Simulation summary

gas-phase reaction Hf(NH2)Cl3 + NH3 → Hf(NH2)2Cl2 + HCl; ωB97X-D3(BJ); Hf-N distance (new bond, first product): 2.02 angstrom; Mayer bond order of the first product's new hafnium–nitrogen bond: 1.17; Hirshfeld charge of Hf in the first product: 0.73 e; interatomic distance R(H-Cl) of the newly created bond in the second product: 1.28 angstrom; H–Cl Mayer bond order in the second product (new bond): 0.99